Calculated properties

| Crystal | System | Method | Remark | Result |
|---|---|---|---|---|
| polar o-phase (Pca21) ZrO2 (100) film with 6 layers of metal ions and vacuum on both sides | polar axis c, 1×2 cell, bare, doped with 2 Gd for Zr and 1 O vacancy per 51 Å² cell, dopants in the middle layers | one-shot HSE06 on r²SCAN+rVV10 orbitals and geometries | not checked against measurements; the doped film is only metastable | solution energy relative to bixbyite Gd2O3 and monoclinic ZrO2 0.629 eV per Gd |
| substrate-free HfO2 film 6 cation layers thick, cut parallel to the (-111) plane of the monoclinic P21/c crystal | 2 substitutional Gd (Hf site, central layers) and 1 V_O per 44 Å² supercell, clean slab | LDA on r²SCAN+rVV10 geometries | not checked against measurements | solution energy relative to bixbyite Gd2O3 and monoclinic HfO2 0.714 eV per Gd; magnitude of the doping-induced change in the vacuum-level step 0.51 eV |